Calculated properties

SiH3N(CH3)2 adsorbed on Ni/Si-terminated NiSi(111) precovered with 0.6 iPr-dad per nm² (1.54 nm² cell, iPr-dad: 1,4-diisopropyl-1,4-diazabutadiene) was studied in r²SCAN+rVV10//rev-vdW-DF2 (remark: the same calculation in rev-vdW-DF2 missed its lab check on clean surfaces; an adsorbed state may be short-lived), where its energy of adsorption (negative = exothermic) equals -1.53 eV.
Within rev-vdW-DF2, Ni(CH<sub>2</sub>CHCH<sub>2</sub>)<sub>2</sub> adsorbed on a silicon-terminated NiSi<sub>2</sub>(111) slab precovered with 5.2 iodine atoms per nm² (slab cell with a surface area of 1.15 nm²) (remark: this method missed its lab check on clean surfaces) is found to have an energy of adsorption (negative = exothermic) of -1.80 eV and a ΔE<sub>ads</sub> relative to the clean surface (positive = weaker adsorption) of 1.10 eV.
Within RPBE-D3//r²SCAN+rVV10, ZrCl4 adsorbed on Si(111), with one OH on each top Si atom (coverage 0.87 per nm², intact) (remark: not checked against measurements; an idealized termination; at best metastable, as a reacted form is lower in r2SCAN+rVV10) is found to have an adsorption energy, defined as E(adsorbate/surface) − E(surface) − E(free adsorbate) of -0.66 eV.
Within optB88-vdW//rev-vdW-DF2, CH<sub>3</sub>CHCH<sub>2</sub> on Al/Ru-terminated RuAl(110) (remark: the same calculation in rev-vdW-DF2 missed its lab check) is found to have an energy of adsorption (negative = exothermic) of -1.27 eV and a formation energy ΔE<sub>f</sub> with respect to gaseous CH<sub>4</sub> and H<sub>2</sub> of 1.53 eV.
Within r²SCAN+rVV10, Ru(EtCp)2 adsorbed on bare Ge(100), with buckled dimers (p(2×2)) (molecularly adsorbed at 0.78 per nm²) (remark: this method missed its lab check; partly dissociated, with a bond stretched by over 18%) is found to have an adsorption energy, defined as E(adsorbate/surface) − E(surface) − E(free adsorbate) of -1.56 eV.
Within HSE06-D3//r²SCAN+rVV10, WF<sub>6</sub> on β-Si<sub>3</sub>N<sub>4</sub>(0001) with 6.0 Si-H and 6.0 NH per nm² (molecularly adsorbed at 0.67 per nm²) (remark: not checked against measurements; the gap nearly closes, so it's sensitive to the cell and method) is found to have an adsorption energy, defined as E(adsorbate/surface) − E(surface) − E(free adsorbate) of -0.39 eV.
Within rev-vdW-DF2, adsorbed SiH<sub>2</sub>I<sub>2</sub> on the Ni-terminated δ-phase Ni<sub>2</sub>Si(100) slab (lattice parameters b < a < c) with a preadsorbed CO coverage of 5.7 nm⁻² (slab cell with a surface area of 1.05 nm²) (remark: this method missed its lab check on clean surfaces; the layer rearranges into a higher form than its reference, and a lower one may exist; it may split as it lands) is found to have an energy of adsorption (negative = exothermic) of -1.65 eV.
iPrOH adsorbed on hydroxylated monoclinic HfO2(-111), with 2.3 terminal OH, 2.3 bridging OH and 2.3 H2O per nm² (molecularly adsorbed at 0.76 per nm²) was studied in ωB97M-V//r²SCAN+rVV10 (remark: not checked against measurements), where its adsorption energy, defined as E(adsorbate/surface) − E(surface) − E(free adsorbate) equals -1.29 eV.
Within optB88-vdW//rev-vdW-DF2, Al(N(CH<sub>3</sub>)<sub>2</sub>)I2 on an Al-terminated D0₂₃-ZrAl<sub>3</sub>(110) slab (remark: the same calculation in rev-vdW-DF2 missed its lab check; some starts fell apart, so it may be short-lived) is found to have an energy of adsorption (negative = exothermic) of -2.81 eV and a ΔE<sub>f</sub> (vs. Al(s), CH<sub>4</sub>(g), NH<sub>3</sub>(g), HI(g), H<sub>2</sub>(g)) of -3.40 eV.
Within r²SCAN+rVV10//rev-vdW-DF2, an adsorbed Cl atom on the Si-terminated TaSi<sub>2</sub>(10-12) surface precovered with 17.7 Ta atoms/nm² (slab cell with a surface area of 1.53 nm²) (remark: the same calculation in rev-vdW-DF2 missed its lab check on clean surfaces; the surface itself rearranges; an adsorbed state may be short-lived; the layer has a lower arrangement that the search missed) is found to have an energy of adsorption (negative = exothermic) of -5.18 eV.
Within optB88-vdW//rev-vdW-DF2, Mo(PF<sub>3</sub>)<sub>6</sub> on the (110) surface of molybdenum precovered with 4.6 hydrogen atoms per nm² (slab cell with a surface area of 1.75 nm²) (remark: the same calculation in rev-vdW-DF2 missed its lab check on clean surfaces; a ligand is bound by another atom than usual) is found to have an energy of adsorption (negative = exothermic) of -0.91 eV.
AlCl3 adsorbed on Al-terminated Ni2Al3(10-11) was studied in r²SCAN+rVV10//rev-vdW-DF2 (remark: the same calculation in rev-vdW-DF2 missed its lab check), where its energy of adsorption (negative = exothermic) equals -2.66 eV and its formation energy referenced to solid Al and gas-phase HCl and H<sub>2</sub> equals -5.78 eV.
Within r²SCAN+rVV10//rev-vdW-DF2, HCl on the (0001) surface of ruthenium precovered with 5.9 chlorine atoms per nm² (slab cell with a surface area of 1.02 nm²) (remark: the same calculation in rev-vdW-DF2 missed its lab check on clean surfaces) is found to have an energy of adsorption (negative = exothermic) of -0.66 eV.
Within rev-vdW-DF2//r²SCAN+rVV10, ZnEt2 adsorbed on AlN(0001), with three F for every four top Al atoms (molecularly adsorbed at 1.00 per nm²) (remark: not checked against measurements; the slab has an unscreened polarization field; at best metastable, as a reacted form is lower in r2SCAN+rVV10; a bond of the surface opens) is found to have an adsorption energy, defined as E(adsorbate/surface) − E(surface) − E(free adsorbate) of -1.80 eV.
Within rev-vdW-DF2, AlH2(Me-amd) adsorbed on Al/Cu-terminated θ-CuAl2(101) (Me-amd: N,N'-dimethylacetamidinate) (remark: this method missed its lab check) is found to have an energy of adsorption (negative = exothermic) of -1.60 eV and a ΔE<sub>form</sub> (ref. Al(s), CH<sub>4</sub>(g), NH<sub>3</sub>(g), H<sub>2</sub>(g)) of 2.51 eV.
adsorption system of N<sub>2</sub>H<sub>4</sub> on hydroxylated In<sub>2</sub>O<sub>3</sub>(111) (bixbyite), 3.4 bridging OH nm^-2 (molecularly adsorbed at 0.56 per nm²) was studied in HSE06-D3//r²SCAN+rVV10 (remark: not checked against measurements), where its adsorption energy, defined as E(adsorbate/surface) − E(surface) − E(free adsorbate) equals -1.36 eV.
Within rev-vdW-DF2//r²SCAN+rVV10, SiH<sub>2</sub>Cl<sub>2</sub> adsorbed on GaN(10-10) with one OH on each top Ga and one H on each top N (molecularly adsorbed at 1.01 per nm²) (remark: not checked against measurements; at best metastable, as a reacted form is lower in r2SCAN+rVV10) is found to have an adsorption energy, defined as E(adsorbate/surface) − E(surface) − E(free adsorbate) of -0.66 eV.
SiH<sub>4</sub> adsorbed on Si-terminated PtSi(011) (axes b < a < c) with 5.7 F per nm² adsorbed beforehand (slab cell with a surface area of 1.58 nm²) was studied in RPBE//rev-vdW-DF2 (remark: the same calculation in rev-vdW-DF2 missed its lab check on clean surfaces; the surface itself rearranges; the layer rearranges into a lower form than its reference; it may split as it lands), where its energy of adsorption (negative = exothermic) equals 0.21 eV and its ΔE<sub>ads</sub> relative to the clean surface (positive = weaker adsorption) equals 0.09 eV.
H<sub>2</sub>O adsorbed on a (111) iridium surface already carrying 1.9 ethylcyclopentadienyl ligands per square nanometer (slab cell with a surface area of 1.61 nm²) was studied in r²SCAN+rVV10//rev-vdW-DF2 (remark: the same calculation in rev-vdW-DF2 missed its lab check on clean surfaces), where its energy of adsorption (negative = exothermic) equals -0.57 eV.
acetic acid adsorbed on α-cristobalite SiO2(101) with 4.9 OCH3 per nm² (molecularly adsorbed at 0.61 per nm²) was studied in r²SCAN+rVV10 (remark: not checked against measurements; distant slab atoms move, so it may depend on the cell's size), where its adsorption energy, defined as E(adsorbate/surface) − E(surface) − E(free adsorbate) equals -0.62 eV.
Ta(NtBu)(NEt2)3 adsorbed on bare rutile SnO2(110) (molecularly adsorbed at 0.58 per nm²) was studied in RPBE-D3//r²SCAN+rVV10 (remark: not checked against measurements; the gap nearly closes, so it's sensitive to the cell and method; depends on the slab's thickness), where its adsorption energy, defined as E(adsorbate/surface) − E(surface) − E(free adsorbate) equals -2.49 eV.
Within ωB97M-V//r²SCAN+rVV10, acetylacetone (enol) adsorbed on bare rutile GeO2(110) (molecularly adsorbed at 0.93 per nm²) (remark: depends on the slab's thickness; at best metastable, as a reacted form is lower in r2SCAN+rVV10) is found to have an adsorption energy, defined as E(adsorbate/surface) − E(surface) − E(free adsorbate) of -2.02 eV.
AlH3(N(CH3)3) adsorbed on Al-terminated γ-TiAl(110) precovered with 8.8 Cl per nm² (slab cell with a surface area of 1.37 nm²) was studied in rev-vdW-DF2 (remark: this method missed its lab check on clean surfaces; the surface itself rearranges; the layer rearranges into a lower form than its reference; an adsorbed state may be short-lived; it may split as it lands; the layer has a lower arrangement that the search missed; the search may have missed a lower arrangement of the layer; may include a further rebuilding of the surface; the layer is metastable), where its energy of adsorption (negative = exothermic) equals -1.97 eV.
WF<sub>6</sub> on the Si-terminated (112) surface of tetragonal WSi<sub>2</sub> bearing 3.2 N(CH<sub>3</sub>)<sub>2</sub> species per nm² (slab cell with a surface area of 1.24 nm²) was studied in r²SCAN+rVV10//rev-vdW-DF2 (remark: the same calculation in rev-vdW-DF2 missed its lab check on clean surfaces), where its energy of adsorption (negative = exothermic) equals -1.45 eV and its ΔE<sub>ads</sub> relative to the clean surface (positive = weaker adsorption) equals -0.01 eV.
Within HSE06-D3//r²SCAN+rVV10, SiMe3(NMe2) adsorbed on bare anatase TiO2(001) (molecularly adsorbed at 0.78 per nm²) (remark: not checked against measurements; the clean slab may have lower forms; the real surface's reconstruction is left out) is found to have an adsorption energy, defined as E(adsorbate/surface) − E(surface) − E(free adsorbate) of -2.24 eV.
Si2H6 adsorbed on Si-terminated CoSi2(111) precovered with 2.7 Me-amd per nm² (1.49 nm² cell, Me-amd: N,N'-dimethylacetamidinate) was studied in optB88-vdW//rev-vdW-DF2 (remark: the same calculation in rev-vdW-DF2 missed its lab check on clean surfaces; the layer has a lower arrangement that the search missed), where its energy of adsorption (negative = exothermic) equals -0.90 eV.
SiMe4 adsorbed on Si0.5Ge0.5(100), with OH on each dimer's Si and H on its Ge, on alternate sides of the row (molecularly adsorbed at 0.82 per nm²) was studied in ωB97M-V//r²SCAN+rVV10 (remark: not checked against measurements; one random arrangement of the alloy), where its adsorption energy, defined as E(adsorbate/surface) − E(surface) − E(free adsorbate) equals -0.46 eV.
Al(CH<sub>3</sub>)<sub>2</sub>Cl adsorbed on the Cp-precovered, Al/Sc-terminated Al<sub>3</sub>Sc(111) surface (3.0 Cp/nm²) (slab cell with a surface area of 2.03 nm²) was studied in optB88-vdW//rev-vdW-DF2 (remark: the same calculation in rev-vdW-DF2 missed its lab check on clean surfaces; the surface itself rearranges; may include a further rebuilding of the surface), where its energy of adsorption (negative = exothermic) equals -1.07 eV.
CH<sub>3</sub> adsorbed on silicon-terminated C54-TiSi<sub>2</sub>(111) after deposition of 8.8 at./nm² of silicon (slab cell with a surface area of 1.36 nm²) was studied in rev-vdW-DF2 (remark: this method missed its lab check on clean surfaces), where its energy of adsorption (negative = exothermic) equals -2.55 eV and its ΔE<sub>ads</sub> relative to the clean surface (positive = weaker adsorption) equals -0.38 eV.
Within rev-vdW-DF2, ZrCl<sub>4</sub> on the bare nickel (100) surface (molecularly adsorbed at 1.04 per nm²) (remark: the same calculation in r2SCAN+rVV10 missed its lab check) is found to have an adsorption energy, defined as E(adsorbate/surface) − E(surface) − E(free adsorbate) of -2.67 eV.
SiH3(NMe2) adsorbed on 4H-SiC(000-1), with one H on each top C atom (molecularly adsorbed at 1.02 per nm²) was studied in RPBE-D3//r²SCAN+rVV10 (remark: not checked against measurements), where its adsorption energy, defined as E(adsorbate/surface) − E(surface) − E(free adsorbate) equals -0.44 eV.
Within RPBE//rev-vdW-DF2, Al(C<sub>2</sub>H<sub>5</sub>)<sub>3</sub>* on acac-precovered NiAl(110) (mixed Al–Ni termination, 1.2 acac ligands/nm²) (1.64 nm² cell, acac: acetylacetonate) (remark: the same calculation in rev-vdW-DF2 missed its lab check on clean surfaces) is found to have an energy of adsorption (negative = exothermic) of 0.54 eV.